{"compound": "triclinic Sr3Ga4O9", "space_group": "P-1", "system": "point defect O(i)", "method": "r²SCAN, against HSE06's band edges", "donor ionization energy [eV]": 3.50, "acceptor ionization energy [eV]": 2.62, "depth of the deepest CTL from the closest band edge [eV]": 2.02}
{"compound": "tetragonal Zr2ZnGa2", "space_group": "P4/mbm", "method": "r2SCAN", "shear modulus of elasticity [GPa]": 69, "Young's modulus [GPa]": 174}
{"compound": "Zn2SeS", "space_group": "I-42d", "method": "the study of doping limits (r²SCAN, against HSE06's band edges)", "p-type Fermi-level pinning energy above the valence-band maximum [eV]": -0.40, "n-type doping limit (E_CBM − E_F) [eV]": -0.02, "min(n-type doping limit below CBM, p-type doping limit above VBM) [eV]": -0.40}
{"compound": "tetragonal SrCu4Zn8", "space_group": "I4/mmm", "system": "point defect H(i)", "method": "r2SCAN", "binding energy (BE) of one additional H atom [eV]": -0.17, "volume change on inserting one H atom [Å³]": 2.1, "net spin moment change of the simulation cell after inserting one hydrogen atom [Bohr magnetons]": 0.00}